Computed values

| Compound | Space group | Functional | Remark | Magnetic moment per atom [μ_B/atom] |
|---|---|---|---|---|
| VWC2 | P6_3/mmc | r2SCAN meta-GGA | - | 0.00 |
| Be5(BF4)2F8 | P-4 | r2SCAN meta-GGA | - | 0.00 |
| Na2RhP | P4/nmm | r2SCAN meta-GGA | - | 0.00 |
| YAlGe | Cmcm | GGA-PBE | - | 0.00 |
| USbO5 | Pmma | GGA-PBE | - | 0.00 |
| PtAuF6 | C2/m | r2SCAN meta-GGA | the magnetic order is undecided | 0.00 |
| NaAgSe | P4_2/mmc | r2SCAN meta-GGA | - | 0.00 |
| Ti2NiAl3 | P6_3/mmc | GGA-PBE | - | 0.26 |
| YCo2Si2 | I4/mmm | r2SCAN meta-GGA | - | 0.00 |
| Pu2Pt3Au | R-3m | GGA-PBE | - | 1.84 |
| TaPt3 | P6_3/mmc | GGA-PBE | - | 0.00 |
| MgMnN2 | R-3m | r2SCAN meta-GGA | - | 0.00 |
| Ag3Au2Cd | P-62m | r2SCAN meta-GGA | - | 0.00 |
| KNaAl2Te4 | I-4 | HSE06 hybrid DFT | - | 0.00 |
| Li5Ni8Al5O18 | C2/m | r2SCAN+U | - | 0.00 |
| Ta4CoRu2Os | I4/mmm | r2SCAN meta-GGA | - | 0.37 |
| Ti8Ru3Si5 | I422 | r2SCAN meta-GGA | the magnetic order is undecided | 0.07 |
| Sr2FeTiO6 | P4/mbm | r2SCAN meta-GGA | - | 0.39 |
| VMoCl4F2 | C2/m | r2SCAN+U | - | 0.00 |
| TlAuSe3 | C2/c | vdW-DF3-opt2 | - | 0.00 |
| LuTaO4 | P2_12_12 | r2SCANh | - | 0.00 |
| BaLa2ThSe6 | Pmc2_1 | r2SCAN+rVV10 | - | 0.00 |
| KCo4O8 | P-1 | r2SCAN meta-GGA | the magnetic order is undecided | 0.00 |
| half-Heusler GdNiBi | - | r2SCAN meta-GGA | - | 0.00 |
| LiReO2F4 | P-42_1m | r2SCAN+rVV10 | - | 0.00 |
| baddeleyite-type NbON | P2_1/c | GGA-PBE | - | 0.00 |
| Na2MoPdAs2 | P-4m2 | r2SCAN meta-GGA | the magnetic order is undecided | 0.05 |
| Gd2TeS2 | P-3m1 | r2SCAN+D3 | - | 0.00 |
| Hg3SCl2 | P-1 | r2SCAN+rVV10 | - | 0.00 |
| Ni3I2O12 | P2 | r2SCAN meta-GGA | - | 0.00 |
| BaV(PO4)2 | C2/m | r2SCAN+U | - | 0.00 |
| Na4TeO5 | P-1 | GGA-PBE | - | 0.00 |